{"compound": "pristine Ru(0001)", "system": "surface Ru atom (bonded to 9 Ru, and to Ti of the adsorbate; level with the adsorbate-free surface's top heavy atom; one of 2 alike) beside the adsorbed product of the step TiCl3* → TiCl2* + Cl* (earlier: TiCl4 dissociates at its bond to Cl), surface coverage 0.99 nm⁻²", "method": "r2SCAN on r2SCAN+rVV10 geometries", "remark": "the product may have lower forms", "Ru Bader charge (ground state) [e]": -0.30, "Bader charge on Ru in the core-hole state, including the charge of the hole [e]": -0.56}
{"compound": "bare RuAl(110) surface", "system": "surface Ru atom (bonded to 6 Al and 4 Ru, and to Cl and Al of the adsorbate; 0.1 Å above the adsorbate-free surface's top heavy atom) beside intact adsorbed AlMe2Cl, surface coverage 1.00 nm⁻²", "method": "r2SCAN on r2SCAN+rVV10 geometries", "remark": "at best metastable, as a reacted form is lower", "Ru Bader charge (ground state) [e]": -1.71, "Bader charge on Ru in the core-hole state, including the charge of the hole [e]": -1.51}